Simulation summary

Q: What does ωB97M-V//ωB97X-D3(BJ) give for gaseous Ti(NH2)2 (name: diamidotitanium)?
A: The Ti 3d weight in the hole orbital created by vertical ionization is 47 %, the Ti 4s weight in the hole orbital created by vertical ionization is 46 %, the weight of the vertical-ionisation hole orbital outside the span of the occupied free-atom shells is 4 % and the RMS radius of the orbital vacated by vertical ionization is 1.6 Å.

Task: estimate the ωB97M-V//ωB97X-D3(BJ) result for gaseous TiMeF (name: fluoro(methyl)titanium).
Answer: Ti 3d weight in the hole orbital created by vertical ionization 47 %, Ti 4s weight in the hole orbital created by vertical ionization 44 %, weight of the vertical-ionisation hole orbital outside the span of the occupied free-atom shells 5 % and RMS radius of the orbital vacated by vertical ionization 1.6 Å

Task: estimate the ωB97M-V//ωB97X-D3(BJ) result for gaseous TiMe2 (name: dimethyltitanium).
Answer: Ti 3d weight in the hole orbital created by vertical ionization 54 %, Ti 4s weight in the hole orbital created by vertical ionization 38 % and RMS radius of the orbital vacated by vertical ionization 1.5 Å

Q: What does ωB97M-V//ωB97X-D3(BJ) give for gaseous TiCp(OMe) (name: (cyclopentadienyl)(methoxo)titanium)?
A: The Ti 3d weight in the hole orbital created by vertical ionization is 62 %, the Ti 4s weight in the hole orbital created by vertical ionization is 31 % and the RMS radius of the orbital vacated by vertical ionization is 1.5 Å.